When RhSr₂Sb₂ (C2/m) is calculated with r2SCAN+rVV10, the mean Bader charge (Sr) is 1.36 e, the mean Bader charge (Rh) is -0.93 e and the mean Bader charge (Sb) is -0.90 e.

When Ru₂SrBaGe₂ (P4mm) is calculated with r²SCAN, the colour CIELAB (L*) is 69, the colour CIELAB (a*) is 0.00, the colour CIELAB (b*) is 3 and the colour CIELAB (C*) is 3.

When BiLaO₂Cl₂ (P4mm) is calculated with r²SCAN, the electrons per atom (filled shells, Bi 6p) is 1.3, the band centre from the valence band top (filled shells, Bi 6p) is -2.97 eV, the electrons per atom (filled shells, O 2p) is 4.9, the band centre from the valence band top (filled shells, O 2p) is -1.74 eV, the electrons per atom (filled shells, Cl 3p) is 5.5 and the band centre from the valence band top (filled shells, Cl 3p) is -1.66 eV.

When SnGa₂Au₄ (R-3m) is calculated with r²SCAN, the states at the Fermi level is 0.37 per eV per atom.

We ran r²SCAN on NbAsO₄ (Pnna) and found that its electrons per atom (filled shells, O 2p) is 4.9 and its band centre from the valence band top (filled shells, O 2p) is -2.90 eV.

When Ti3PdC (Cmcm) is calculated with r²SCAN, the colour CIELAB (L*) is 76, the colour CIELAB (a*) is 4, the colour CIELAB (b*) is 8 and the colour CIELAB (C*) is 9.

We ran r2SCAN+rVV10 on Na2CdGeS4 (I-4) and found that its mean Bader basin volume (Na) is 10.4 Å³, its mean Bader basin volume (Cd) is 20.2 Å³, its mean Bader basin volume (Ge) is 12.9 Å³ and its mean Bader basin volume (S) is 34.9 Å³.

We ran r2SCAN shifted to the HSE06 gap on GaAg₂SrF₈ (P2/m) and found that its refractive index at long wavelengths is 2.22, its electronic permittivity is 4.93, its refractive index at 589 nm is 1.42, its birefringence at long wavelengths is 1.525, its birefringence at 589 nm is 0.824 and its onset of direct absorption at 1 per μm is 0.88 eV.

We ran r²SCAN on Pd₂Ta₅ (I4/mmm) and found that its absorption of a small sphere in water (400 to 700 nm) is 12 μm²/μm³ and its absorption of a small sphere in water (700 to 1350 nm) is 5.2 μm²/μm³.

We ran r²SCAN on BaPt (P63/mmc) and found that its plasma frequency is 2.32 eV, its rms Fermi velocity is 5.13 ×10⁵ m/s, its resistivity times mean free path is 50.7 ×10⁻¹⁶ Ω m², its lowest plasma frequency is 2.22 eV, its highest plasma frequency is 2.51 eV and its resistivity times mean free path along best axis is 48.8 ×10⁻¹⁶ Ω m².

We ran r²SCAN on Sn₂AuLa₂ (C2/m) and found that its elastic constant (C44) is 50.0 GPa, its elastic constant (C55) is 26.7 GPa, its elastic constant (C66) is 37.2 GPa, its elastic constant (C15) is -2.4 GPa, its elastic constant (C25) is 7.7 GPa and its elastic constant (C35) is 4.3 GPa.

When Ag2ICl4 (C2/m) is calculated with r2SCAN+rVV10, the electrons per atom (filled shells, Ag 4d) is 9.7, the band centre from the Fermi level (filled shells, Ag 4d) is -2.44 eV, the electrons per atom (filled shells, I 5p) is 4.6, the band centre from the Fermi level (filled shells, I 5p) is -2.29 eV, the electrons per atom (filled shells, Cl 3p) is 5.5 and the band centre from the Fermi level (filled shells, Cl 3p) is -2.78 eV.

We ran r²SCAN on Ga₂CuS₄ (P-42m) and found that its energy of formation is -0.63 eV/atom.

We ran r2SCAN+rVV10 on the 119Sn Mössbauer spectrum of K2ThSnTe4 (P2/m) and found that its isomer shift against CaSnO3 or SnO2 (Sn) is 3.74 mm/s, its quadrupole splitting (Sn) is -0.28 mm/s, its field gradient Vzz (Sn) is 3.43 ×10²¹ V/m² and its field gradient's asymmetry (Sn) is 0.01.

We ran HSE06 on Mn₁₅NiO₃₂ (R-3m) and found that its computed band gap is 3.00 eV.

When In₂PtCa₈ (C2/m) is calculated with r²SCAN, the plasma frequency is 2.07 eV, the rms Fermi velocity is 2.62 ×10⁵ m/s, the resistivity times mean free path is 32.6 ×10⁻¹⁶ Ω m², the lowest plasma frequency is 1.82 eV, the highest plasma frequency is 2.22 eV and the resistivity times mean free path along best axis is 29.0 ×10⁻¹⁶ Ω m².

When Ni₂BiTe₂ (R-3m) is calculated with r2SCAN+rVV10, the states at the Fermi level is 0.70 per eV per atom.

We ran r²SCAN on KHg2PdF8 (P-1) and found that its electron density of states mass is 10 m_e, its effective density of conduction states at 300 K is 8.1e+20 per cm³, its distance to the next conduction band of its spin is 0.09 eV, its hole density of states mass is 21 m_e, its effective density of valence states at 300 K is 2.3e+21 per cm³ and its distance to the next valence band of its spin is 0.38 eV.

When K6HF5 (C2/m) is calculated with HSE06, the computed least direct gap is 5.99 eV and the computed band gap with spin-orbit coupling is 5.81 eV.

We ran r²SCAN on Nd₂MoO₁₀Se₂ (P-1) and found that its electrons per atom (filled shells, O 2p) is 4.8 and its band centre from the valence band top (filled shells, O 2p) is -2.63 eV.

When C₄H₆N₈O₄ (Fdd2) is calculated with r2SCAN+rVV10, the electrons per atom (filled shells, N 2p) is 3.2 and the band centre from the valence band top (filled shells, N 2p) is -4.79 eV.

We ran r2SCAN shifted to the HSE06 gap on PuRh₂Tl₂O₆ (C2/m) and found that its computed onset above band gap is 0.27 eV, its onset of direct absorption at 10 per μm is 1.71 eV, its direct absorption at 589 nm is 9.5 per μm and its efficiency of an ideal solar cell 0.5 μm thick by direct absorption is 23.0 %.

We ran r2SCAN+rVV10 on Tl₃Na₂KI₆ (C2/m) and found that its energy of formation is -1.11 eV/atom.

When Ir2ZnSi (P4/mmm) is calculated with r²SCAN, the elastic constant (C11) is 467 GPa, the elastic constant (C12) is 128 GPa, the elastic constant (C13) is 177 GPa, the elastic constant (C33) is 282 GPa, the elastic constant (C44) is 93.0 GPa and the elastic constant (C66) is 78.2 GPa.

We ran r²SCAN on Y₅PS₄ (I4/m) and found that its volume is 21.5 Å³/atom.

We ran r2SCAN with spin–orbit coupling on LuRb₃Sb₂O₆ (P-3m1) and found that its valence spin splitting is 0.00 meV, its valence spin splitting coefficient α is 0.00 eV Å, its conduction spin splitting is 0.00 meV and its conduction spin splitting coefficient α is 0.00 eV Å.

When the 155Gd Mössbauer effect in Rh₃Gd₇ (P6₃mc) is calculated with r²SCAN, the mean isomer shift against a source in SmPd3 is 0.03 mm/s.

We ran r²SCAN on Ba2SrBiO6 (P-31c) and found that its volume is 19.4 Å³/atom.

When GaZn₂Ir (P6₃/mmc) is calculated with r²SCAN, the nearest neighbours (Ir–Ga) is 2.43 Å and the nearest neighbours (Ir–Zn) is 2.60 Å.

When ZnCo₄Fe (Cmmm) is calculated with r²SCAN, the reflectance (450 nm) is 54 %, the reflectance (550 nm) is 59 %, the reflectance (633 nm) is 61 % and the reflectance (650 nm) is 61 %.

When SrCeI4 (C2/c) is calculated with r2SCAN+U, the log moment slope with log volume is 0.97 and the hydrostatic bulk modulus is 21.8 GPa.

We ran r2SCAN+rVV10 on Sn₂InLaBr₈ (P2/m) and found that its energy of formation is -1.22 eV/atom.